Relaxed structures from a DFT study of a Si dangling bond (backed by three N) near the interface of SiO2 on Si3N4

They can include metastable forms and reference structures, such as a clean host or a free molecule. Learned potentials proposed many of the starting structures, and made any amorphous part.

A reaction's end (H11N81O75Si97), relaxed in r2SCAN:
264
Lattice="11.3 0 0 0 11.3 0 0.0291 0.0511 25.4063" pbc="T T T"
O 6.348 10.172 0.13
Si 6.915 8.649 0.228
O 9.054 5.919 0.346
N 1.872 6.512 0.336
Si 3.259 9.767 0.301
O 10.558 10.608 0.316
N 10.773 7.893 0.399
Si 9.694 2.275 0.678
O 5.032 5.953 0.785
N 4.234 8.399 0.798
O 11.144 2.971 0.944
N 1.726 9.301 0.882
Si 1.214 2.035 1.054
Si 6.168 4.833 1.075
N 3.825 11.175 1.098
N 8.36 3.121 1.268
Si 3.533 3.855 1.32
Si 5.56 10.937 1.282
Si 10.066 6.649 1.375
N 6.319 1.064 1.621
O 2.619 2.558 1.663
N 5.142 3.541 1.725
N 9.321 0.892 1.816
N 6.67 7.987 1.811
Si 10.68 11.147 1.877
N 11.277 5.548 1.958
Si 1.601 6.168 1.955
Si 7.833 1.623 2.06
N 0.745 0.895 2.211
N 2.778 4.985 2.343
N 7.168 5.316 2.409
Si 5.076 8.437 2.362
Si 1.368 9.22 2.586
Si 5.574 2.186 2.729
Si 8.106 3.932 2.775
N 9.206 7.173 2.849
N 5.262 10.075 2.799
Si 7.447 6.958 2.938
H 10.328 9.072 2.921
N 11.039 9.794 2.857
Si 3.816 11.039 2.9
N 1.549 7.569 3.076
N 7.143 2.582 3.396
Si 11.066 4.647 3.399
H 3.665 6.906 3.453
N 2.45 10.197 3.544
N 4.37 1.287 3.655
N 0.948 3.442 3.729
N 9.582 3.896 3.679
N 4.443 7.507 3.674
Si 0.773 1.709 3.824
Si 2.455 4.25 3.86
H 9.789 1.903 4.095
N 10.525 1.296 4.425
Si 9.721 6.786 4.477
N 11.215 6.031 4.592
N 6.855 7.431 4.566
N 2.465 5.673 4.746
Si 1.401 6.934 4.723
N 2.005 1.148 4.924
N 3.487 3.518 5.03
N 8.488 5.634 4.996
Si 3.573 1.845 5.143
H 7.551 2.646 5.08
Si 1.966 10.724 5.141
Si 5.274 7.239 5.151
Si 9.173 4.174 5.39
Si 10.328 0.278 5.719
N 0.394 10.399 5.693
N 9.328 7.776 5.829
N 8.162 2.948 5.853
Si 7.832 6.873 5.886
Si 3.345 4.993 5.985
N 4.896 5.697 6.023
N 1.882 7.705 6.23
N 8.976 10.618 6.152
N 3.159 10.158 6.295
H 10.947 5.14 6.432
H 6.385 0.938 6.535
N 5.09 8.304 6.559
N 4.2 1.463 6.733
N 10.232 4.466 6.669
Si 3.38 8.517 6.84
Si 9.296 9.074 6.86
N 10.664 0.844 7.275
N 7.028 1.019 7.318
Si 4.181 11.098 7.314
Si 7.58 2.645 7.391
N 2.297 5.159 7.386
Si 5.826 5.284 7.425
N 7.048 6.564 7.369
Si 0.295 10.627 7.399
N 6.09 3.548 7.625
Si 7.994 10.941 7.579
N 7.696 9.197 7.673
Si 1.832 6.785 7.763
Si 6.354 8.15 7.846
N 10.682 9.281 7.97
Si 4.737 2.499 8.107
N 1.513 0.202 8.217
Si 10.275 3.865 8.234
N 0.58 3.149 8.264
Si 0.415 1.493 8.416
N 3.171 7.671 8.357
N 8.93 2.811 8.472
Si 1.979 4.029 8.63
N 4.93 5.521 8.845
N 3.305 3.064 8.886
N 0.555 6.915 8.94
N 3.818 10.6 9
N 8.655 0.026 9.109
Si 5.353 11.308 9.191
Si 0.091 8.538 9.325
Si 4.31 6.982 9.451
N 5.643 8.096 9.467
N 5.059 1.638 9.623
Si 9.277 1.556 9.592
N 10.201 4.879 9.611
H 5.3 4.952 9.598
Si 2.298 10.921 9.599
N 1.446 9.491 9.926
N 10.947 1.287 9.977
H 9.433 4.671 10.232
N 1.707 4.797 10.164
Si 0.246 5.711 10.228
N 6.37 10.567 10.307
Si 3.538 2.213 10.4
Si 7.892 11.246 10.632
N 2.245 1.021 10.743
N 10.715 8.548 10.911
Si 5.841 9.054 10.879
N 8.313 1.641 10.992
N 3.848 6.463 11.04
H 8.668 6.811 11.22
Si 2.93 4.975 11.344
Si 0.507 0.879 11.401
Si 0.97 9.139 11.516
N 3.682 3.423 11.687
Si 9.868 7.385 11.838
N 11.136 6.156 11.882
N 4.428 9.118 11.93
O 7.013 8.69 11.971
N 8.61 10.775 12.164
Si 3.692 7.604 12.325
N 0.786 10.638 12.287
N 1.946 7.967 12.399
Si 8.982 1.175 12.484
N 10.679 1.611 12.614
O 2.235 5.372 12.778
O 5.572 4.723 12.947
Si 1.121 6.541 12.96
Si 7.393 9.932 12.995
N 6.024 11.043 13.041
Si 4.495 3.514 13.252
Si 4.55 10.208 13.317
N 9.569 8.086 13.371
H 10.174 8.883 13.549
O 3.167 11.05 13.497
O 5.359 2.219 13.617
O 7.983 1.605 13.71
N 4.583 7.024 13.777
Si 1.597 10.708 13.788
Si 5.946 5.945 13.943
Si 6.447 1.116 13.98
O 7.388 6.748 13.952
Si 0.055 1.89 14.139
O 1.163 3.06 14.157
O 0.817 6.809 14.544
O 0.847 0.555 14.615
O 3.561 3.733 14.608
Si 8.357 7.937 14.563
O 1.397 9.388 14.676
N 7.541 9.455 14.653
N 4.805 9.533 14.909
O 10.235 2.229 15.23
Si 4.467 7.908 15.259
Si 2.205 3.274 15.399
O 6.134 5.137 15.351
O 6.328 0.516 15.496
Si 1.472 7.988 15.47
Si 6.245 10.175 15.644
O 2.999 7.641 15.857
O 9.055 7.78 16.012
O 2.392 1.855 16.221
O 5.59 7.395 16.341
O 1.473 4.339 16.437
Si 6.285 5.964 16.732
Si 10.221 1.995 16.823
O 10.446 5.768 16.834
O 0.77 8.204 16.901
O 8.727 1.536 17.152
O 0.062 0.95 17.264
Si 9.259 6.779 17.262
O 6.138 9.938 17.257
Si 1.67 0.88 17.356
Si 0.177 4.659 17.408
O 7.779 6.089 17.358
O 1.949 10.556 17.453
O 10.562 3.351 17.605
O 5.419 5.141 17.778
Si 1.205 9.238 18.091
O 4.668 2.779 18.355
Si 7.951 1.786 18.537
O 7.256 3.251 18.565
Si 5.82 10.759 18.627
O 6.815 0.698 18.713
O 2.247 1.557 18.717
Si 5.779 3.902 18.735
O 9.65 7.492 18.682
O 11.087 9.699 18.732
O 4.36 0.144 18.761
O 0.601 5.132 18.882
Si 3.813 1.632 19.118
O 2.103 8.405 19.184
Si 9.976 8.841 19.545
O 9.039 1.51 19.692
O 8.565 9.591 19.761
O 6.033 9.841 19.952
O 5.737 4.594 20.189
O 3.861 6.573 20.205
Si 0.756 4.989 20.484
Si 2.529 7.483 20.472
O 3.925 2.112 20.657
O 1.856 3.821 20.698
O 1.339 6.452 20.929
Si 7.384 9.853 20.855
O 10.614 8.747 21.049
Si 4.854 5.615 21.083
Si 8.985 0.999 21.226
O 10.674 4.558 21.275
Si 3.145 3.253 21.494
O 7.685 11.334 21.496
O 10.267 0.076 21.568
O 2.916 8.476 21.707
O 8.988 2.414 22.022
O 3.992 4.557 21.969
O 5.826 6.531 21.971
O 7.303 8.715 22.005
Si 10.867 9.976 22.111
O 1.148 10.282 22.336
Si 10.068 3.558 22.445
O 2.68 2.469 22.802
Si 6.844 7.406 22.865
Si 2.226 9.239 22.947
O 11.314 2.692 22.984
O 8.131 6.496 23.263
O 10.161 9.5 23.481
Si 1.432 2.95 23.675
O 9.361 4.331 23.685
O 1.48 4.633 23.752
O 1.319 8.179 23.782
O 3.723 6.563 23.982
O 3.252 9.869 24.052
Si 8.37 5.376 24.424
N 6.151 7.806 24.381
Si 2.584 5.523 24.565
H 9.614 1.835 24.714
O 1.538 1.887 24.897
O 6.954 4.79 25.008
Si 4.74 7.192 25.12
Si 10.006 9.295 25.07
O 3.401 4.259 25.177
O 8.489 8.905 25.343
Si 1.132 8.024 25.376

A reaction's end (H11N81O75Si97), relaxed in r2SCAN:
264
Lattice="11.3 0 0 0 11.3 0 0.0291 0.0511 25.4063" pbc="T T T"
O 6.296 10.15 0.13
Si 6.866 8.629 0.232
N 1.784 6.478 0.335
Si 3.208 9.736 0.303
O 10.502 10.597 0.32
O 8.992 5.907 0.363
N 10.711 7.873 0.422
Si 9.622 2.258 0.69
O 4.989 5.929 0.781
N 4.181 8.369 0.805
O 11.077 2.948 0.94
N 1.669 9.274 0.877
Si 1.149 2.02 1.058
Si 6.123 4.809 1.077
N 3.772 11.152 1.084
N 8.295 3.104 1.301
Si 3.472 3.839 1.316
Si 5.506 10.918 1.277
Si 10.002 6.624 1.404
N 6.266 1.045 1.615
O 2.554 2.545 1.67
N 5.082 3.522 1.716
N 9.258 0.871 1.828
N 6.625 7.968 1.818
Si 10.618 11.13 1.886
N 11.195 5.51 1.994
Si 1.515 6.14 1.956
Si 7.773 1.599 2.085
N 0.678 0.885 2.222
N 2.707 4.973 2.326
N 7.102 5.29 2.431
Si 5.027 8.415 2.364
Si 1.3 9.197 2.579
Si 5.513 2.167 2.712
Si 8.027 3.901 2.812
N 5.204 10.054 2.793
N 9.145 7.118 2.894
H 10.263 9.057 2.948
N 10.976 9.773 2.854
Si 3.753 11.01 2.878
Si 7.389 6.935 2.95
N 1.468 7.545 3.076
N 7.063 2.552 3.423
Si 10.97 4.615 3.447
H 3.608 6.894 3.454
N 2.381 10.19 3.516
N 4.3 1.267 3.618
N 0.871 3.424 3.738
N 9.484 3.848 3.744
N 4.401 7.475 3.673
Si 0.702 1.692 3.838
Si 2.371 4.252 3.837
H 9.725 1.879 4.11
N 10.46 1.278 4.451
Si 9.652 6.728 4.533
N 11.151 5.991 4.633
N 6.816 7.39 4.58
N 2.415 5.668 4.735
Si 1.329 6.912 4.725
N 1.954 1.136 4.934
N 3.424 3.52 4.966
Si 3.497 1.862 5.053
N 8.43 5.563 5.112
Si 5.231 7.196 5.15
Si 1.913 10.695 5.127
H 7.439 2.467 5.22
Si 9.037 4.039 5.47
N 0.33 10.401 5.667
Si 10.278 0.297 5.779
N 9.266 7.784 5.846
Si 7.781 6.859 5.923
N 8.079 2.725 5.981
Si 3.309 4.973 5.959
N 4.875 5.64 6.016
H 5.352 1.602 6.218
N 1.813 7.675 6.224
N 3.085 10.104 6.25
N 8.909 10.677 6.264
H 10.844 5.038 6.39
N 4.399 1.588 6.596
N 5.028 8.243 6.559
N 10.174 4.332 6.674
Si 3.308 8.491 6.802
Si 9.289 9.085 6.902
Si 4.609 10.838 6.856
N 10.732 0.846 7.308
N 2.283 5.145 7.371
Si 5.801 5.283 7.441
N 7 6.566 7.399
Si 0.363 10.633 7.376
Si 7.515 2.511 7.588
N 6.112 3.567 7.698
Si 1.806 6.763 7.748
N 7.691 9.156 7.746
Si 7.95 10.899 7.728
N 6.812 0.916 7.927
Si 6.314 8.147 7.853
N 10.758 9.282 7.95
N 1.636 0.211 8.131
Si 4.731 2.598 8.167
N 0.593 3.147 8.275
Si 10.272 3.804 8.26
N 3.143 7.66 8.331
Si 0.529 1.482 8.409
N 8.965 2.719 8.524
Si 1.965 4.045 8.636
N 4.216 10.838 8.68
N 3.259 3.039 8.87
N 4.896 5.534 8.855
N 0.564 6.933 8.944
Si 5.639 0.357 9.221
N 8.866 11.164 9.172
Si 0.233 8.597 9.3
Si 4.285 7.01 9.446
Si 2.614 10.954 9.402
N 5.601 8.143 9.463
Si 9.415 1.447 9.592
N 10.221 4.856 9.612
H 5.312 5.015 9.622
N 5.115 1.856 9.747
N 1.687 9.542 9.857
N 11.092 1.251 9.972
H 9.42 4.722 10.212
N 1.719 4.823 10.166
Si 0.249 5.731 10.219
N 6.464 10.644 10.284
Si 3.561 2.27 10.436
N 2.409 0.98 10.672
Si 8.047 11.173 10.666
Si 5.854 9.144 10.838
N 10.9 8.675 10.892
N 8.44 1.573 10.983
N 3.864 6.492 11.043
H 8.791 7.037 11.057
Si 0.659 0.852 11.375
Si 2.93 5.017 11.36
Si 1.174 9.208 11.46
N 3.673 3.471 11.713
Si 9.972 7.534 11.775
N 11.168 6.243 11.852
O 7.029 8.738 11.926
N 4.457 9.183 11.913
N 8.702 10.744 12.224
Si 3.762 7.644 12.322
N 0.947 10.667 12.282
N 2.032 8.008 12.403
Si 9.084 1.157 12.491
N 10.784 1.589 12.598
O 2.232 5.407 12.789
O 5.612 4.748 12.927
Si 1.153 6.608 12.945
Si 7.43 9.936 12.997
N 6.085 11.069 13.032
Si 4.539 3.541 13.255
N 9.624 8.162 13.331
Si 4.604 10.255 13.316
H 10.191 8.983 13.522
O 3.258 11.143 13.532
O 5.425 2.252 13.598
O 8.054 1.623 13.685
N 4.657 7.058 13.757
Si 1.698 10.745 13.807
Si 6.014 5.97 13.913
O 7.464 6.757 13.898
Si 6.515 1.145 13.962
Si 0.119 1.887 14.132
O 1.218 3.065 14.169
O 0.841 6.872 14.527
Si 8.419 7.95 14.527
O 0.901 0.556 14.636
O 3.614 3.748 14.619
N 7.569 9.447 14.649
O 1.53 9.42 14.687
N 4.843 9.555 14.901
O 10.275 2.216 15.206
Si 4.519 7.925 15.249
O 6.196 5.165 15.323
Si 2.256 3.286 15.409
O 6.391 0.533 15.478
Si 1.535 8.014 15.467
Si 6.285 10.192 15.634
O 3.055 7.623 15.847
O 9.119 7.777 15.973
O 2.435 1.867 16.235
O 5.644 7.41 16.33
O 1.523 4.352 16.446
Si 6.336 5.976 16.712
Si 10.248 2.003 16.802
O 10.504 5.788 16.82
O 0.814 8.233 16.888
O 8.752 1.555 17.146
Si 9.308 6.79 17.236
O 6.162 9.958 17.246
O 0.087 0.965 17.262
O 7.83 6.099 17.335
Si 1.695 0.895 17.362
Si 0.215 4.666 17.4
O 1.972 10.572 17.476
O 10.585 3.366 17.571
O 5.47 5.144 17.752
Si 1.216 9.255 18.097
O 4.684 2.797 18.363
Si 7.976 1.793 18.534
O 7.279 3.257 18.579
Si 5.836 10.773 18.616
O 6.837 0.706 18.704
O 2.261 1.576 18.725
Si 5.802 3.914 18.731
O 9.678 7.504 18.66
O 11.092 9.711 18.73
O 4.379 0.164 18.752
O 0.608 5.12 18.889
Si 3.828 1.647 19.122
O 2.091 8.405 19.195
Si 9.983 8.846 19.539
O 9.057 1.5 19.693
O 8.562 9.576 19.764
O 6.033 9.842 19.935
O 5.735 4.612 20.182
O 3.833 6.559 20.203
Si 0.74 4.977 20.493
Si 2.505 7.472 20.477
O 3.927 2.114 20.667
O 1.838 3.81 20.716
O 1.315 6.443 20.937
Si 7.374 9.844 20.851
O 10.61 8.746 21.048
Si 4.833 5.609 21.08
Si 8.971 0.995 21.228
O 10.652 4.548 21.278
Si 3.131 3.242 21.505
O 7.67 11.328 21.486
O 10.245 0.071 21.592
O 2.887 8.457 21.719
O 8.953 2.413 22.019
O 3.984 4.545 21.97
O 5.789 6.535 21.973
O 7.276 8.712 22.008
Si 10.841 9.966 22.125
Si 10.038 3.552 22.447
O 1.121 10.271 22.356
O 2.655 2.455 22.81
Si 6.809 7.404 22.868
O 11.276 2.672 22.983
Si 2.187 9.211 22.955
O 8.09 6.487 23.272
O 10.128 9.476 23.488
Si 1.395 2.931 23.672
O 9.331 4.328 23.689
O 1.435 4.615 23.739
O 1.267 8.155 23.784
O 3.664 6.55 23.993
O 3.216 9.834 24.057
Si 8.328 5.363 24.43
N 6.105 7.789 24.384
Si 2.525 5.507 24.566
H 9.522 1.827 24.725
O 1.49 1.876 24.903
O 6.915 4.766 25.013
Si 4.694 7.171 25.121
Si 9.956 9.279 25.078
O 3.344 4.242 25.174
O 8.437 8.894 25.339
Si 1.066 7.999 25.376

A reaction's end (H11N81O75Si97), relaxed in r2SCAN:
264
Lattice="11.3 0 0 0 11.3 0 0.0291 0.0511 25.4063" pbc="T T T"
O 6.299 10.149 0.133
Si 6.868 8.628 0.236
N 1.792 6.472 0.335
Si 3.21 9.735 0.303
O 10.503 10.591 0.313
O 8.996 5.901 0.364
N 10.715 7.867 0.419
Si 9.627 2.256 0.679
O 4.989 5.93 0.786
N 4.183 8.37 0.808
O 11.081 2.949 0.928
N 1.67 9.27 0.868
Si 1.151 2.017 1.049
Si 6.121 4.807 1.078
N 3.772 11.152 1.083
N 8.3 3.103 1.284
Si 3.475 3.832 1.318
Si 5.506 10.919 1.277
Si 10.008 6.619 1.404
N 6.263 1.047 1.612
O 2.555 2.54 1.663
N 5.085 3.519 1.72
N 9.258 0.87 1.818
N 6.627 7.97 1.824
Si 10.617 11.128 1.876
N 11.203 5.508 1.994
Si 1.525 6.134 1.957
Si 7.772 1.601 2.071
N 0.674 0.884 2.211
N 2.715 4.965 2.332
N 7.107 5.288 2.426
Si 5.028 8.42 2.369
Si 1.301 9.192 2.568
Si 5.515 2.164 2.722
Si 8.035 3.899 2.796
N 10.977 9.771 2.847
N 5.203 10.059 2.796
Si 7.393 6.931 2.949
N 9.15 7.112 2.896
H 10.264 9.055 2.942
Si 3.753 11.023 2.88
N 1.475 7.543 3.07
N 7.073 2.553 3.409
Si 10.979 4.615 3.448
H 3.622 6.889 3.465
N 2.38 10.183 3.505
N 4.303 1.269 3.629
N 0.878 3.425 3.737
N 9.491 3.846 3.731
N 4.404 7.488 3.684
Si 0.706 1.694 3.826
Si 2.384 4.243 3.847
H 9.719 1.855 4.084
N 10.462 1.277 4.444
Si 9.658 6.719 4.534
N 11.161 5.994 4.637
N 6.826 7.38 4.581
N 2.417 5.669 4.732
Si 1.342 6.919 4.721
N 1.955 1.139 4.902
N 3.434 3.523 4.991
Si 3.522 1.86 5.105
N 8.439 5.55 5.115
Si 1.891 10.711 5.093
H 7.412 2.454 5.205
Si 5.242 7.207 5.156
Si 9.03 4.013 5.452
N 0.325 10.401 5.667
Si 10.28 0.303 5.776
N 9.268 7.774 5.85
Si 7.786 6.84 5.924
N 8.066 2.701 5.959
Si 3.308 4.985 5.961
N 4.869 5.662 6.021
N 1.849 7.698 6.212
N 3.073 10.138 6.232
N 8.917 10.676 6.274
H 10.861 4.983 6.363
H 5.554 10.673 6.407
N 10.18 4.287 6.648
N 5.064 8.272 6.556
N 4.174 1.53 6.684
Si 3.352 8.518 6.796
Si 9.294 9.078 6.897
Si 4.284 11.125 6.964
N 10.739 0.848 7.308
N 2.278 5.164 7.374
Si 5.794 5.266 7.434
N 7.006 6.549 7.402
Si 0.36 10.634 7.374
Si 7.47 2.482 7.55
N 6.064 3.537 7.649
Si 1.823 6.789 7.741
N 7.696 9.156 7.752
Si 7.983 10.892 7.752
N 6.798 0.863 7.918
Si 6.328 8.131 7.858
N 10.761 9.284 7.953
N 1.633 0.201 8.148
Si 4.674 2.545 8.088
Si 10.254 3.788 8.243
N 0.588 3.151 8.274
N 3.163 7.684 8.325
Si 0.532 1.487 8.41
N 8.928 2.709 8.508
Si 1.958 4.058 8.634
N 4.22 10.836 8.693
N 3.267 3.083 8.886
N 4.902 5.538 8.852
N 0.58 6.947 8.945
Si 5.665 0.365 9.238
N 8.88 11.166 9.194
Si 0.237 8.602 9.305
Si 4.294 7.011 9.445
Si 2.599 10.96 9.437
N 5.615 8.142 9.469
Si 9.405 1.465 9.599
N 10.219 4.851 9.589
H 5.273 4.978 9.613
N 5.101 1.855 9.712
N 1.695 9.541 9.874
N 11.089 1.267 9.975
H 9.362 4.835 10.124
N 1.704 4.824 10.17
Si 0.242 5.734 10.208
N 6.469 10.644 10.302
Si 3.571 2.292 10.423
N 2.418 0.986 10.674
Si 8.054 11.176 10.683
Si 5.862 9.137 10.848
N 10.898 8.685 10.895
N 8.436 1.579 10.993
N 3.857 6.494 11.039
H 8.789 7.049 11.048
Si 0.651 0.86 11.379
Si 2.922 5.018 11.357
Si 1.17 9.211 11.472
N 3.673 3.475 11.716
N 11.159 6.248 11.843
Si 9.968 7.541 11.773
O 7.036 8.74 11.937
N 4.459 9.182 11.914
N 8.704 10.752 12.24
Si 3.759 7.642 12.32
N 0.945 10.675 12.285
N 2.029 8.01 12.408
Si 9.082 1.167 12.503
N 10.783 1.597 12.604
O 2.226 5.41 12.787
O 5.615 4.746 12.928
Si 1.144 6.609 12.941
Si 7.432 9.94 13.009
N 6.085 11.07 13.039
Si 4.537 3.544 13.257
N 9.619 8.166 13.329
Si 4.604 10.254 13.32
H 10.186 8.986 13.522
O 3.257 11.139 13.534
O 5.419 2.251 13.602
O 8.049 1.629 13.696
N 4.657 7.057 13.754
Si 1.696 10.749 13.811
Si 6.014 5.969 13.914
O 7.464 6.757 13.9
Si 6.51 1.147 13.971
Si 0.121 1.894 14.138
O 1.22 3.07 14.172
O 0.83 6.874 14.523
Si 8.418 7.949 14.53
O 0.902 0.561 14.639
O 3.615 3.754 14.622
O 1.52 9.423 14.687
N 7.568 9.446 14.658
N 4.842 9.552 14.903
O 10.277 2.223 15.211
Si 4.516 7.922 15.247
O 6.197 5.164 15.323
Si 2.258 3.289 15.414
O 6.386 0.532 15.485
Si 1.528 8.014 15.464
Si 6.282 10.19 15.641
O 3.049 7.621 15.838
O 9.124 7.774 15.972
O 2.436 1.869 16.237
O 5.638 7.407 16.331
O 1.524 4.355 16.45
Si 6.334 5.975 16.713
Si 10.249 2.004 16.807
O 10.501 5.783 16.82
O 0.812 8.231 16.888
O 8.753 1.556 17.148
Si 9.308 6.789 17.237
O 0.089 0.964 17.262
O 7.828 6.102 17.334
O 6.158 9.954 17.251
Si 1.696 0.895 17.364
Si 0.216 4.667 17.405
O 1.972 10.572 17.474
O 10.59 3.364 17.58
O 5.471 5.14 17.753
Si 1.217 9.254 18.096
O 4.687 2.794 18.361
Si 7.977 1.79 18.537
O 7.281 3.255 18.583
Si 5.836 10.771 18.621
O 6.838 0.703 18.703
O 2.263 1.575 18.726
Si 5.803 3.912 18.733
O 9.679 7.503 18.66
O 11.092 9.711 18.728
O 4.379 0.162 18.756
O 0.609 5.126 18.891
Si 3.83 1.647 19.123
O 2.092 8.403 19.194
Si 9.984 8.846 19.54
O 9.06 1.494 19.692
O 8.563 9.574 19.767
O 6.034 9.841 19.94
O 5.735 4.611 20.182
O 3.836 6.56 20.202
Si 0.742 4.98 20.495
Si 2.508 7.473 20.477
O 3.931 2.117 20.665
O 1.841 3.811 20.712
O 1.319 6.445 20.94
Si 7.376 9.842 20.855
O 10.614 8.744 21.045
Si 4.836 5.611 21.081
Si 8.974 0.993 21.229
O 10.654 4.55 21.278
Si 3.133 3.244 21.504
O 7.672 11.328 21.488
O 10.247 0.067 21.595
O 2.891 8.459 21.716
O 8.956 2.413 22.016
O 3.985 4.547 21.97
O 5.793 6.536 21.973
O 7.278 8.711 22.012
Si 10.843 9.961 22.127
Si 10.04 3.552 22.447
O 1.122 10.267 22.359
O 2.657 2.453 22.805
Si 6.811 7.403 22.873
O 11.279 2.673 22.979
Si 2.19 9.208 22.956
O 8.092 6.486 23.275
O 10.127 9.465 23.485
Si 1.399 2.929 23.668
O 9.33 4.325 23.688
O 1.441 4.612 23.737
O 1.272 8.147 23.78
O 3.67 6.548 23.994
O 3.22 9.83 24.056
Si 8.328 5.361 24.432
N 6.106 7.788 24.388
Si 2.532 5.502 24.566
H 9.53 1.82 24.715
O 1.493 1.869 24.895
O 6.912 4.768 25.012
Si 4.696 7.171 25.125
Si 9.958 9.271 25.076
O 3.35 4.238 25.175
O 8.439 8.888 25.342
Si 1.071 7.991 25.373
